α-cristobalite SiO2(101) surface with 4.9 single silanol groups per nm², intact adsorbed BCl3, adsorbate coverage of 0.61 per nm² | r2SCAN on r2SCAN+rVV10 geometries | shift of the vacuum level by the adsorbate (relative to the adsorbate-free surface) 0.54 eV